{"compound": "CdVI4", "system": "neutral vanadium-site vacancy in a sheet, 36-atom cell", "method": "r2SCAN", "net spin moment of the cell [μB]": 13, "largest spin moment on one atom [μB]": 2.743}
{"compound": "K2ZrF6 (potassium fluorozirconate)", "space_group": "#15", "system": "O replacing F (5-fold site), 1 in 24", "method": "WC", "net spin moment of the cell [μB]": 1, "largest spin moment on one atom [μB]": 0.876}
{"compound": "zinc-blende beryllium selenide", "space_group": "#216", "system": "Ir replacing Be, 1 in 27", "method": "r2SCAN", "net spin moment of the cell [μB]": 3, "largest spin moment on one atom [μB]": 1.489}
{"compound": "VHfO4", "space_group": "#13", "system": "neutral interstitial Li, 24-atom cell", "method": "SCAN0", "net spin moment of the cell [μB]": 5, "largest spin moment on one atom [μB]": 1.809}
{"compound": "LiNbO3 (LN)", "space_group": "#6", "system": "N replacing O (2-fold site), 1 in 18", "method": "LDA", "net spin moment of the cell [μB]": 1, "largest spin moment on one atom [μB]": 0.250}
{"compound": "VNiNa2F7", "space_group": "#74", "system": "neutral vanadium-site vacancy, 44-atom cell", "method": "HSE06", "remark": "not the ground state; doubtful: two programs disagree under PBEsol", "net spin moment of the cell [μB]": 11}
{"compound": "PdK2O2", "space_group": "#36", "system": "neutral interstitial Li, 30-atom cell", "method": "r2SCAN+D3(BJ)", "net spin moment of the cell [μB]": 1, "largest spin moment on one atom [μB]": 0.669}
{"compound": "Lu2Si2O7", "space_group": "P21/m", "system": "P substituting for O (site 5 of 5), 1 in 28", "method": "r2SCAN", "net spin moment of the cell [μB]": 1, "largest spin moment on one atom [μB]": 0.351}
{"compound": "MnNaSi2O6", "space_group": "#15", "system": "Pt replacing Mn, 1 in 4", "method": "PBEsol", "net spin moment of the cell [μB]": 13, "largest spin moment on one atom [μB]": 3.798}
{"compound": "Ga2MnTa3C2", "space_group": "#156", "system": "Mo replacing Ta (site 2 of 3), 1 in 12", "method": "PBEsol", "remark": "doubtful", "net spin moment of the cell [μB]": 4.814}
{"compound": "Ra2AsI", "space_group": "R-3m", "system": "neutral I vacancy, 28-atom cell", "method": "r2SCAN+D3(BJ)", "net spin moment of the cell [μB]": 1, "largest spin moment on one atom [μB]": 0.017}
{"compound": "OsCl4", "space_group": "Cmmm", "system": "Sb substituting for Os, 1 in 6", "method": "LDA", "remark": "doubtful: the moment doesn't fit the electron count, so bands are partly filled on this k-mesh", "net spin moment of the cell [μB]": 2.723, "largest spin moment on one atom [μB]": 1.171}